Computed values

* boron-doped wurtzite Al₀.₇₅Sc₀.₂₅N (12.5% of cation sites), stress-free, one quasi-random Al30Sc12B6N48 cell, single domain: DFT (LDA) (remark: not checked against measurements) piezoelectric tensor component e33 3.16 C/m2, piezoelectric tensor component e31 -0.67 C/m2, piezoelectric tensor component e15 -0.22 C/m2, e31,eff of a substrate-clamped thin film -2.65 C/m2
* magnesium-doped wurtzite BeO (4.17% of cation sites), stress-free, one quasi-random Be46Mg2O48 cell, single domain: DFT (LDA) (remark: not checked against measurements) piezoelectric tensor component e33 0.63 C/m2, piezoelectric tensor component e31 -0.32 C/m2, piezoelectric tensor component e15 -0.15 C/m2, e31,eff of a substrate-clamped thin film -0.47 C/m2
* wurtzite Al₀.₆₇Sc₀.₃₃N with hafnium substituted on 12.5% of cation sites and a compensating cation-vacancy concentration of 4.17% of cation sites, stress-free, one quasi-random Al24Sc16Hf6N48 cell, single domain: DFT-PBEsol (remark: not checked against measurements; functionals disagree widely) piezoelectric tensor component e33 4.01 C/m2
* Hf₀.₅Zr₀.₅O₂:Lu (Pca2₁, 6.25% cation-site substitution, 1.56% of O sites vacant for charge balance), (001) film at 0% biaxial strain, one quasi-random Hf15Zr15Lu2O63 cell, single domain, axis 1 the long one and 3 along the polarization as counted from fluorite: r2SCAN+rVV10 (remark: not checked against measurements) piezoelectric tensor component e33 -1.34 C/m2, piezoelectric tensor component e31 -1.26 C/m2, piezoelectric tensor component e32 -1.50 C/m2, piezoelectric tensor component e15 -0.18 C/m2, piezoelectric tensor component e24 0.66 C/m2
* polar orthorhombic (Pca21) ZrO2 with Y on 6.25% of the cation sites and compensating vacancies on 1.56% of the O sites, (001) film at -1% biaxial strain, one quasi-random Zr30Y2O63 cell, single domain, axis 1 the long one and 3 along the polarization as counted from fluorite: r2SCAN+rVV10 (remark: not checked against measurements) piezoelectric tensor component e33 -1.23 C/m2, piezoelectric tensor component e31 -0.79 C/m2, piezoelectric tensor component e32 -1.82 C/m2, piezoelectric tensor component e15 -0.07 C/m2, piezoelectric tensor component e24 0.77 C/m2
* boron-doped wurtzite AlN (16.7% of cation sites), (0001) film at -2% biaxial strain, one quasi-random Al40B8N48 cell, single domain: DFT (r2SCAN) (remark: not checked against measurements; linear only in small strains; functionals disagree widely) piezoelectric tensor component e33 -0.60 C/m2
* lutetium-doped wurtzite GaN (16.7% of cation sites), (0001) film at +1% biaxial strain, one quasi-random Ga40Lu8N48 cell, single domain: r2SCAN+rVV10 (remark: not checked against measurements) piezoelectric tensor component e33 1.49 C/m2, piezoelectric tensor component e31 -0.47 C/m2, piezoelectric tensor component e15 -0.24 C/m2, e31,eff of a substrate-clamped thin film -1.06 C/m2
* wurtzite GaN with hafnium substituted on 12.5% of cation sites and a compensating cation-vacancy concentration of 4.17% of cation sites, stress-free, one quasi-random Ga40Hf6N48 cell, single domain: DFT (r2SCAN) (remark: not checked against measurements) piezoelectric tensor component e33 1.37 C/m2, piezoelectric tensor component e31 -0.32 C/m2, piezoelectric tensor component e15 -0.23 C/m2, e31,eff of a substrate-clamped thin film -0.79 C/m2